Calculated properties

MoTe2 on CdPSe3 was studied in r2SCAN+rVV10, where its binding energy equals 14.86 meV/Å², its spacing equals 3.736 Å and its interface dipole equals 0.017 eV.
Within r2SCAN+rVV10, Fm-3m RbH(100) on I4mm Pb2ZrTiO6(110) [perovskite (100)] is found to have a work of separation of 1.62 J/m², a shortest distance across of 1.98 Å and an interface dipole of -1.77 eV.
C2/m In2Ge2O7(010) on R-3m Sb2Te3(0001) was studied in r2SCAN+rVV10, where its work of separation equals 0.48 J/m², its shortest distance across equals 2.91 Å and its interface dipole equals 0.86 eV.
Within r2SCAN+rVV10, SrMg2As2(10-11) on top of InGaN2(110) [wurtzite (10-10)] is found to have a work of separation of 1.33 J/m², a shortest distance across of 2.04 Å and an interface dipole of -1.13 eV.